We ran HSE06 ΔSCF on r2SCAN+rVV10 geometries on a C atom (in C6H15O3Si; bonded to 2 H, O and C; one of 3 alike) of reacted Si(OEt)4 (split into C6H15O3Si (on Hf and O) and C2H5O (on Hf)) on fluorine-terminated m-HfO2(001) with a bridging F density of 7.6 nm⁻² (θ = 0.95 nm⁻²) (remark: its lab check passed, but had no case like this; one of several forms of this termination; the surface is metastable, as it has a lower form; other products may be lower) and found that its C 1s core ionization energy (relative to the vacuum level of the surface with no adsorbate, calibrated using one experimental peak) is 292.25 eV. We ran RPBE ΔSCF on r2SCAN+rVV10 geometries on a C atom (bonded to 3 H and S) of intact adsorbed MeSH on clean, distorted cubic TaN(100) surface (θ = 0.65 nm⁻²) (remark: its lab check passed, but had no case like this; the thin slab distorts; the surface is metastable, as it has a lower form; the slab is probably too thin, so it may be 0.4 eV off) and found that its BE(C 1s) relative to the Fermi edge with single-line experimental calibration is 286.07 eV. We ran r2SCAN ΔSCF on r2SCAN+rVV10 geometries on a C atom (bonded to H and 2 C; one of 4 alike) of intact adsorbed MgCp2 on clean GaN(10-10) (θ = 1.01 nm⁻²) (remark: its lab check passed, but had no case like this; partly dissociated, with a bond stretched by over 18%) and found that its C 1s core ionization energy (relative to the vacuum level of the surface with no adsorbate, calibrated using one experimental peak) is 289.46 eV. We ran RPBE ΔSCF on r2SCAN+rVV10 geometries on a C atom (bonded to 3 H and C, and to Ru of the surface) of intact adsorbed Mo(NtBu)2(NMe2)2 on Ru(0001) with a quarter monolayer of atomic oxygen adsorbed at hcp hollows in a (2×2) arrangement (θ = 0.57 nm⁻²) (remark: its lab check passed, but had no case like this) and found that its BE(C 1s) relative to the Fermi edge with single-line experimental calibration is 284.28 eV.